When Zr2TiB6 (P6/mmm, hexagonal) (pair: Ti Zr) is calculated with PET-MAD, in a cluster expansion on structures that the potential relaxed and DFT didn't, the anti-site defect concentration at T = 1000 K (MLIP-trained CE) is 8.0 % and the E_ord (MLIP-CE) is 21 meV/atom.
We ran PET-MAD, in a cluster expansion on structures that the potential relaxed and DFT didn't on Bi2Mg2Te5 (P-3m1, trigonal) (pair: Bi Mg) and found that its anti-site defect concentration at T = 1000 K (MLIP-trained CE) is 17.8 % and its E_ord (MLIP-CE) is 38 meV/atom.